t-phase (P42/nmc) Hf0.5Zr0.5O2 with Sn dopants on 6.25% of cation sites and non-charge-compensating vacancies on 1.56% of O sites (cell and ions relaxed to zero stress, single Hf15Zr15Sn2O63 SQS cell) was studied in r2SCAN+rVV10, where its mass per unit volume equals 8.204 g/cm3 and its effective polar optical phonon frequency equals 181 cm-1.
The etch step (*Ge)2(*GeH)Ge(OH) + HCl(g) → (*Ge)2(*GeH)GeCl + H2O(g) (HCl replacing OH) on germanium (100)-(2×1) surface whose dimers each carry one OH and one H, with OH always on the same side of the row (at the Ge that starts bonded to O at 1.80, Ge at 2.44, Ge at 2.45 and Ge at 2.52 Å, whose 1.80 Å bond breaks, 1.28 nm² cell) was studied in r2SCAN+rVV10 (remark: the saddle covers only a later part of the step; so low a frequency is only rough), where its TS imaginary frequency (lower bound) equals 77 cm-1.
gaseous TiCpMe3 (name: (cyclopentadienyl)trimethyltitanium) was studied in ωB97X-D3(BJ), where its Hirshfeld partial charge on titanium equals 0.44 e, its Hirshfeld (stockholder) charge of coordinated cyclopentadienyl equals 0.04 e and its net Hirshfeld charge of each methyl (CH3) ligand equals -0.16 e.
Within HSE06-D3(BJ)//r2SCAN+rVV10 with a ωB97M-V cluster correction, the etch step (*O)SiF3 + CF4(g) → *OCF3 + SiF4(g) (CF4 breaking the last Si-O back bond; once the site has reacted with 2 HF) on amorphous SiO2 with 4.1 OH per nm² (at the Si that starts bonded to F at 1.56, F at 1.57, F at 1.57 and O at 1.60 Å, whose 1.60 Å bond breaks, 1.45 nm² cell) (remark: not checked against measurements; one patch of a glass that a learned potential made; one site of one small amorphous model; the surface is metastable, as it has a lower form) is found to have a binding energy of the reactant to the surface (negative if bound) of -0.20 eV, a reaction energy from separated reactants to separated products of 0.16 eV and a final-state energy relative to the separated reactants (products still adsorbed) of -0.11 eV.
An O atom (bonded to 4 In at 2.19 to 2.22 Å) in amorphous In-Zn oxide (In:Zn = 2:1) (defect-free, quenched sample 2) was studied in r2SCAN with semicore states (remark: such values missed their lab check; a learned potential made the glass), where its ¹⁷O quadrupole coupling constant (C_Q) equals -1.80 MHz.
Within PBE0-D3(BJ)//ωB97X-D3(BJ), the gas-phase dissociation GeH2(OMe2) → GeH2 + Me2O (remark: not checked against measurements) is found to have a BDE at 0 K of 0.69 eV.
Within r²SCAN, monoclinic hafnium oxide HfO2 (#14) (tensile loading ∥ [010], lateral and shear stresses relaxed, baddeleyite structure, a < b < c, monoclinic angle β = 100°) is found to have a lateral strain normal to both the tensile axis and [100] at 1% elongation of -0.4 %, a lateral strain normal to both the tensile axis and [100] at 2.5% elongation of -1.0 %, a lateral strain normal to both the tensile axis and [100] at 5% elongation of -1.9 %, a lateral strain normal to both the tensile axis and [100] at 7.5% elongation of -2.4 %, a lateral strain normal to both the tensile axis and [100] at 8.8% elongation of -2.6 % and a lateral strain normal to both the tensile axis and [100] at 10% elongation of -2.7 %.
MgCu2 Laves phase (r2SCAN-relaxed structure) was studied in PBEsol + Boltzmann transport with a constant mean free path (remark: the same calculation in r2SCAN missed its lab check), where its apparent carrier concentration from the magnitude of the mean Hall coefficient at 295 K equals 3.09 ×10²² cm⁻³ and its Hall-effect mobility at 295 K per nm of carrier mean free path equals 2.48 cm²/Vs.
a slab model of the monoclinic ZrO2 (010) surface (P21/c, free-standing, 6 cation layers) (per face and per 27 Å² cell: 2 O exchanged, each for 2 F) was studied in HSE06 on r2SCAN+rVV10 geometries (remark: not checked against measurements; the k-mesh can miss a band edge), where its bulk-referenced electron affinity (average of the two surfaces) equals 4.65 eV.
Within HSE06 ΔSCF on r2SCAN+rVV10 geometries, a C atom (bonded to O and 2 C, and to Si of the surface) of intact adsorbed acetone on Si(100)-p(2×2) (clean, buckled dimers) (adsorbate coverage of 0.85 per nm²) is found to have a C 1s binding energy (referenced to the vacuum level of the adsorbate-free surface, calibrated to one measured line) of 290.51 eV.
Rh replacing Al at an asymmetric grain boundary of CsCl-type RhAl (Σ = 75, boundary planes (3 -4 0) and (2 -11 10), misorientation angle 52.2°) (lowest-energy candidate structure, antisites per unit area: 1.5 nm⁻²) was studied in LAK + Landauer transport (remark: the same calculation in r2SCAN missed its lab check on pure metals' clean boundaries), where its RA product equals 4.80 fΩ m², its electron reflection coefficient R (mean), (3 -4 0) side incidence equals 66.2 %, its electron reflection coefficient R (mean), (2 -11 10) side incidence equals 65.9 % and its Landauer conductance per unit area equals 0.1376 ×10¹⁵ S/m².
Cl at the Ir(111)/TiN(111) coincidence interface with Ti-terminated TiN (solute coverage 1 atom per 1.02 nm², 16:13 coincidence cell, 13.9° rotation, TiN strained 0.8% and 0.8%) was studied in RPBE (remark: the same calculation in r2SCAN missed its lab check; an idealized interface, with no sites tried inside the TiN; the conductor would break within itself first), where its Rice-Wang strengthening energy per solute atom (positive = strengthening, negative = embrittling), solute remaining on the Ir surface equals -4.42 eV.
Within PBEsol, C40 TaGe2 (r2SCAN-relaxed structure) is found to have an a-axis ρ₀λ figure of merit in the constant-mean-free-path approximation of 16.2 ×10⁻¹⁶ Ω m², a resistivity–mean free path product for transport along c, constant-λ approximation of 19.8 ×10⁻¹⁶ Ω m² and a ρ0λ from the directionally averaged conductivity in the constant-mean-free-path approximation of 17.2 ×10⁻¹⁶ Ω m².
the reaction MoHCp(CO)3* → MoHCp(CO)2* + CO* on Mo(110) was studied in harmonic transition-state theory on rev-vdW-DF2 (remark: this method missed its lab check on barriers; it probably has a faster way to split), where its log10 of the forward rate coefficient in s⁻¹ at 200 °C equals 12.3, its log10 of the forward rate coefficient in s⁻¹ at 300 °C equals 12.4, its log10 of the forward rate coefficient in s⁻¹ at 400 °C equals 12.4, its log10 of the reverse rate coefficient in s⁻¹ per surface site at 300 °C, for unit coverages of the reacting species equals 6.1 and its log10 of the reactive uptake coefficient per gas-surface collision at T = 300 °C equals 0.0.
Within PBE0-D3(BJ)/SMD//B3LYP-D4, the aqueous oxidation of the Si-H bond of Si(BH3⁻)(SiH3)(OH)-H (a cluster model of silicon with boron) by peracetic acid (oxidation by a one-step mechanism, 1 mol dm⁻³ etchant, 3 explicit water molecules added) (remark: this method missed its lab check; B3LYP-D4 and ωB97M-V disagree, so the saddle may be misplaced) is found to have a ΔG‡(25 °C, largest rise from reactants or any earlier minimum) of 80.7 kJ mol⁻¹ and a log10 of the per-bond transition state theory rate in s⁻¹ at 25 °C in 1 M etchant of -1.4.
The reaction Hf(MeCp)2Me(OMe) → Hf(MeCp)2(OMe)* + Me* (Hf(MeCp)2Me(OMe) = methoxo(methyl)bis(methylcyclopentadienyl)hafnium) at a full inhibitor layer of acetic acid (bound by AcOH → C2H3O2* + ½ H2; 7.6 per nm²), less one molecule per cell, on clean ruthenium (0001) surface (at a gas pressure of 10 Pa, in a 1.57 nm² simulation cell) was studied in transition-state theory on r2SCAN+rVV10 (remark: not checked against measurements; a surface atom is drawn up, over an unknown barrier; from a constrained structure, not a true saddle; the final products' energy is unknown; the inhibitors move aside, over an unknown barrier; with estimated vibrations), where its base-10 logarithm of the per-site net rate in s⁻¹ at 150 °C, assuming no competing reactions equals -49.7, its base-10 logarithm of the per-site net rate in s⁻¹ at 250 °C, assuming no competing reactions equals -41.1 and its base-10 logarithm of the per-site net rate in s⁻¹ at 350 °C, assuming no competing reactions equals -35.2.
the gas-phase dissociative electron attachment e⁻ + MoCl5(SMe2) → MoCl4(SMe2) + Cl⁻ was studied in PBE0-D3(BJ)//ωB97X-D3(BJ) (remark: not checked against measurements), where its thermodynamic threshold (T = 0 K) equals -1.77 eV.
Substitutional Al on the C site (AlC) in 3C-SiC (#216) (charge state +3, 2 unpaired electrons, off-site Al resembling a vacancy-interstitial pair, free-carrier scattering neglected, defect concentration 1 × 10²⁰ cm⁻³) was studied in HSE06 (partly with r2SCAN force constants) + T-matrix and Boltzmann transport (remark: the same calculation in r2SCAN missed its lab check on dopants that give free carriers; the defect's scattering is probably a little low; leaves out scattering by the defect's spin or reorientation; may not be converged in the phonon mesh; from a small supercell, whose images affect the defect strongly), where its thermal conductivity (lattice part, 200 K) equals 241 W/(m·K), its thermal conductivity (lattice part, 400 K) equals 144 W/(m·K) and its thermal conductivity (lattice part, 600 K) equals 107 W/(m·K).
I elimination from adsorbed cyclo[C(CH2CH3)(SiI2)CHCHCHCH] to adsorbed cyclo[C(CH2CH3)(SiI)CHCHCHCH] plus adsorbed I on the Si-terminated CoSi2(111) surface was studied in optB88-vdW//rev-vdW-DF2 (remark: not checked against measurements), where its reaction energy E_rxn, non-interacting separate adsorbates equals -0.56 eV.
A Zn atom (bonded to 3 O at 1.89 to 2.07 Å and 1 F at 2.09 Å; bonded to the added F; 1.8 Å into the amorphous InGaZnO4 from the interface) at an O vacancy with added F (charge +1; 2.3 Å into the amorphous InGaZnO4 from the interface) in a stack of amorphous Al2O3 on amorphous InGaZnO4 was studied in r2SCAN ΔSCF on HSE06 geometries (remark: atoms' shifts narrowly missed their lab check; one small model of the interface), where its Zn 2p BE shift (reference: mean peak position inside the amorphous InGaZnO4, defect absent) equals 0.90 eV.
Within a collision-limit estimate on CCSD(T)//PBE0-D3(BJ) with Lindemann falloff, the gas-phase reaction Sc(MeCp)3 → Sc(MeCp)2 + MeCp (remark: not checked against measurements) is found to have a log10 of the upper limit to the rate constant in s⁻¹ at 300 °C in 100 Pa of N2 of -7.7.
Within HSE06 on r2SCAN geometries, hexagonal zinc oxide ZnO (#186) (wurtzite, (10-10)[-12-10] shear, all other stress components relaxed) (remark: the same calculation in r2SCAN missed its lab check) is found to have a theoretical strength in shear τth (estimated at the strain of the r²SCAN stress peak) of 7.84 GPa.
Within HSE06 + Boltzmann transport with a constant mean free path, RbAg5Se3 (P4/nbm) (r2SCAN structure) (remark: the same calculation in r2SCAN missed its lab check; its Fermi surface is small, so slight doping could change this greatly; so anisotropic that a polycrystal's value can lie far from the mean) is found to have an apparent carrier concentration from the magnitude of the mean Hall coefficient at 295 K of 0.00155 ×10²² cm⁻³ and a Hall-effect mobility at 295 K per nm of carrier mean free path of 14.7 cm²/Vs.
Within LDA on r2SCAN geometries, glide on (111) with slip vector 1/2[1-10] in cubic aluminum arsenide AlAs (#216) (shuffle plane, 3% tension along the slip-plane normal, work done against that constant stress included) (remark: not checked against measurements) is found to have an unstable stacking-fault energy, also relaxed sideways of 995 mJ/m².
A surface Ni atom (bonded to 6 Al and 4 Ni, and to Si of the adsorbate; 0.1 Å below the adsorbate-free surface's top heavy atom) beside reacted SiH3Cl (split into SiH3 (on Ni) and Cl (on Al and Ni)) on bare, unpassivated (110) NiAl (adsorbate coverage of 1.08 per nm²) was studied in PBEsol ΔSCF on r2SCAN+rVV10 geometries (remark: its lab check passed, but had no case like this; other products may be lower), where its Ni 2p3/2 core-level binding energy relative to EF (calibrated against one experimental peak) equals 853.11 eV and its Ni 2p3/2 core-level shift with respect to the substrate line equals 0.24 eV.
the 180° wall between polar domains on the (11-20) plane of wurtzite Al0.667Gd0.333N ((11-20) armchair IDB, one 240-site random-alloy cell) was studied in r2SCAN+rVV10, where its Al mean bond length (domain interior) equals 1.937 Å, its Gd mean bond length (domain interior) equals 2.280 Å, its mean Al bond length at the domain wall equals 1.929 Å and its mean Gd bond length at the domain wall equals 2.308 Å.
Mn5Si3-type Zr5Si3 (r2SCAN-relaxed structure) was studied in r2SCAN + Boltzmann transport with a constant relaxation time (remark: this method missed its lab check on Hall coefficients for a constant mean free path; a component's sign depends on the scattering that is assumed), where its initial slope dρ_H/dB of the ordinary Hall resistivity for B ∥ a at 295 K (negative if electron-like) equals 0.322 ×10⁻¹⁰ m³/C, its low-field ordinary Hall coeff. (295 K, B ∥ c, n-type negative) equals 11.0 ×10⁻¹⁰ m³/C and its ordinary RH at 295 K (low-field limit, directional average, negative if electron-like) equals 3.88 ×10⁻¹⁰ m³/C.
An O atom (bonded to 2 In and 2 Zn; 3.63 Å from the defect) (the higher in coupling of 2 such) at an O vacancy (charge 0; the missing O was bonded to 2 In and 2 Zn; nearest metals Zn at 1.7 Å, In at 1.8 Å, In at 2.0 Å, Zn at 2.4 Å and Zn at 3.1 Å) in a-In–Ga–Zn–O with cation ratio In:Ga:Zn = 5:1:6 was studied in LAK on r2SCAN geometries (remark: such values missed their lab check; a learned potential made the glass), where its ¹⁷O quadrupole coupling constant (C_Q) equals 2.81 MHz.
the gas-phase dissociative electron attachment e⁻ + AlMe2(SH) → AlMe(SH)⁻ + CH3 was studied in r2SCAN-D4//ωB97X-D3(BJ) (remark: not checked against measurements), where its thermodynamic threshold (T = 0 K) equals 1.99 eV.
An O atom (bonded to 4 Hf at 2.08 to 2.24 Å; 4.0 Å into the amorphous HfO2 from the interface) in a stack of HfO2 on In-terminated InP(001) was studied in r2SCAN ΔSCF on HSE06 geometries (remark: atoms' shifts narrowly missed their lab check; one small model of the interface), where its O 1s core-level shift with respect to the mean binding energy in the a-HfO2 interior equals 0.36 eV.
substitutional Re on the Ta site in amorphous Ta4N5 (average over sites) was studied in r²SCAN (remark: not checked against measurements; a learned potential made the glass), where its formation energy of the substitutional atom, bulk Re and Ta references equals 2.55 eV.
the dissociation step *RhO(CH2CHCH2) → *RhO + *CH2CHCH2 on the (111) facet of Rh was studied in rev-vdW-DF2 (remark: this method puts whole depositions too far uphill), where its reaction energy E_rxn, non-interacting separate adsorbates equals 0.39 eV.